DFT results

When Ga2Al2B2As5P [C2, no. 5] is calculated with PBEsol (remark: doubtful: it relaxed to a cell whose proportions differ from the given one's by over 8%), the reciprocal of the direction-averaged inverse hole effective mass is 0.201 m_e and the formation energy referenced to the Imm2 phases of GaAlBP3 and GaAlBAs3 is 7.394 meV/atom.
We ran rVV10 on an atomically thin sheet of SbSeO [C2, no. 5] (2 layers thick) and found that its reciprocal of the direction-averaged inverse hole effective mass is 0.341 m_e.